Calculated properties

DFT (PBEsol) run on Pt3Zn2O8 (platinum zinc oxide) (#12) finished: formation energy = -0.83 eV per atom
DFT (LDA) run on hexagonal FeBaO3 (remark: doubtful: it includes the strain energy of another functional's geometry) finished: formation energy = -2.55 eV per atom
DFT (PBEsol) run on Ta-Ru compound Ta5Ru3 (#123) finished: formation energy = -0.25 eV per atom
hybrid DFT (HSE06) run on Pt-Cu compound Pt4Cu (#87) (remark: doubtful: it includes the strain energy of another functional's geometry) finished: formation energy = -0.11 eV per atom